crystal, case, functional, remark, vacuum-level shift upon adsorption (vs. the adsorbate-free surface) [eV]
amorphous SiO2 surface at a coverage of 4.1 OH per nm², "adsorbed product of the step O-H* + O-Si(SiCl3)Cl2* → (O)2Si(SiCl3)Cl* + HCl (earlier: Si2Cl6 binds at O-H and loses Cl as HCl; SiCl3 = trichlorosilyl), areal coverage of 0.69 per square nanometer", r2SCAN on r2SCAN+rVV10 geometries, "one small patch, and a learned potential made the glass; the surface is metastable, as it has a lower form; the product may have lower forms", 0.02